Formula, Space group, System, Method, Remark, Result
KTlCu2F6, Fm-3m, -, HSE06, -, magnitude of the largest Cu magnetic moment within atomic spheres 0.88 Bohr magnetons
Sc2HfPt2, P4/mbm, -, r2SCAN, -, V_zz(Hf) 23.2 ×10²¹ V/m²
Nb6MnFe, I4/mmm, -, r2SCAN, -, mean spins by Hirshfeld partitioning (Mn) 2.60 μB; mean spins by Hirshfeld partitioning (Fe) 2.13 μB
Ca2NbO4, Pbam, -, r2SCAN, -, formation energy relative to the convex hull 71 meV atom⁻¹; E_coh per atom 6.23 eV per atom; ρ_calc 4.44 g/cm³
LuCrO4, I4122, -, r2SCAN+U, -, Lu RMS displacement per axis at 0 K 0.030 angstrom; Cr RMS displacement per axis at 0 K 0.036 angstrom; O RMS displacement per axis at 0 K 0.060 angstrom
Zr2IrPd, P21/m, -, r2SCAN, -, V_zz(Ir) 23.7 ×10²¹ V/m²; (V_xx − V_yy)/V_zz at the Ir site 0.28; magnitude of C_Q(Ir) 467 MHz; position of the highest-frequency peak in the iridium NQR spectrum 236 MHz
Ti2AuAl2, P4/mbm, -, r2SCAN, -, V_zz(Au) -0.04 ×10²¹ V/m²
Tm2Co7B3, P6/mmm, -, r2SCAN, -, worst-axis resistivity scaling figure of merit ρ_0 × λ 31.1 ×10⁻¹⁶ Ω m²; transport spin polarisation 25 %
Ba2Ag2F7, C2/m, -, r2SCAN shifted to the HSE06 gap, -, α_dir(589 nm) 9.8 per μm; ideal solar cell efficiency for a 0.5 μm thick absorber with direct absorption only 16.8 %
Sc12Co5Te, Immm, -, r2SCAN + SOC, -, magnetocrystalline anisotropy coefficient 0.0005 MJ/m³; MAE 0.0012 meV per magnetic atom
Mn3CoIr12, P4/mmm, -, r2SCAN + SOC, -, orbital moment μ_L of Co for spins parallel to the c axis 0.061 Bohr magnetons; m_orb(Co) for M ∥ [110] 0.049 Bohr magnetons
C7H9N3O2, P-1, -, r2SCAN+rVV10 shifted to the HSE06 gap, -, calculated blueshift of the absorption onset from the bandgap 0.07 eV
V3Co2Pt2, Cmmm, -, r2SCAN, -, formation energy relative to the convex hull 123 meV atom⁻¹; E_coh per atom 5.28 eV per atom; total density of states (TDOS) at E_F 0.76 per eV per atom; bare Sommerfeld coefficient 12.60 mJ/(mol K²); ρ_calc 11.83 g/cm³; E_form (SOC) -0.307 eV per atom
InIrBr6, C2, Mössbauer signal from 193Ir nuclei, r2SCAN+rVV10, -, quadrupole splitting ΔE_Q of Ir -0.23 mm/s; V_zz(Ir) -1.37 ×10²¹ V/m²; (V_xx − V_yy)/V_zz at the Ir site 0.78
Pd9PtAg2, P4/mmm, -, r2SCAN + SOC, -, orbital moment μ_L of Pt for spins parallel to the c axis 0.159 Bohr magnetons; m_orb(Pt) for M ∥ [110] 0.244 Bohr magnetons
ScAuGe, P-6m2, Mössbauer signal from 197Au nuclei, r2SCAN, -, quadrupole splitting ΔE_Q of Au 0.05 mm/s; V_zz(Au) 0.42 ×10²¹ V/m²; (V_xx − V_yy)/V_zz at the Au site 0.00
monolayer α-In2Se3 (octahedral In down) on In(001), -, -, r2SCAN+rVV10, -, vacuum level (VL) shift due to the added sheet -0.137 eV
CaLaY2Co, P4/mmm, -, r2SCAN, -, worst-axis resistivity scaling figure of merit ρ_0 × λ 26.5 ×10⁻¹⁶ Ω m²
SrMg2Au2Ga2, R-3m, Mössbauer signal from 197Au nuclei, r2SCAN, -, quadrupole splitting ΔE_Q of Au 1.81 mm/s; V_zz(Au) 17.1 ×10²¹ V/m²; (V_xx − V_yy)/V_zz at the Au site 0.00
SrZnSi, P63/mmc, electron carriers, r2SCAN + SOC, "The undoped crystal's own electrons and holes change the coefficient by 10 μV/K or more up to 10²¹ per cm³ at 300 K, up to 10²¹ at 600 K and up to 10²¹ at 900 K, and the second set's often at heavier doping and lower temperature too. Those values hang on the overlap, and on giving electrons and holes the same relaxation time. r2SCAN can close a real gap. HSE06 gives these bands no gap", thermoelectric power (TEP) at 900 K with doping of 1e+18 per cubic centimetre -7 μV K⁻¹; thermoelectric power (TEP) at 900 K with doping of 1e+19 per cubic centimetre -8 μV K⁻¹
ZnAuF5, P-1, 197Au Mössbauer spectrum, r2SCAN, -, quadrupole splitting ΔE_Q of Au -2.33 mm/s; V_zz(Au) -21.9 ×10²¹ V/m²; (V_xx − V_yy)/V_zz at the Au site 0.14
C24H18Cl4Mn2N12, P-1, -, r2SCAN + SOC, -, orbital moment of Mn with magnetisation in the [−0.35 1 −0.95] direction 0.003 Bohr magnetons; orbital moment of Mn with magnetisation in the [1 0.68 0.07] direction 0.002 Bohr magnetons
CuMnS2, I-42d, -, r2SCAN + SOC, -, orbital moment μ_L of Mn for spins parallel to the c axis 0.003 Bohr magnetons; orbital moment μ_L of S for spins parallel to the c axis -0.002 Bohr magnetons; orbital moment per Mn atom (M ∥ a) 0.002 Bohr magnetons; orbital moment per S atom (M ∥ a) -0.003 Bohr magnetons
CuB2S4O16, P-1, at 300 K, r2SCAN, -, frequency ω at which the normalized cumulative κ_L of 100 nm grains reaches 90% 345 cm-1